Calculated properties

Crystal  Symmetry  System  Theory  Calculated bandgap [eV]  experiment
Br2CdClRb  P21/m  -  HISS  4.83  -
InTaO4 (indium tantalate)  Cmmm  -  LDA  2.52  -
Mo5Nb2Ta  I4/mmm  (001) plane strained biaxially by -1%  HSE12+SOC  0.00  -
scheelite-type YVO4  I41/a  -  PBEsol+SOC  2.75  YVO4 (I41/amd): band gap 3.7 eV (host lattice of activated phosphor)